DFT results

r2SCAN predicts that half-Heusler PdZrGe has a magnetization M of 0.00 μ_B/atom.
r²SCAN+D4 predicts that Hg3O2I (space group C2/m) has a magnetization M of 0.00 μ_B/atom.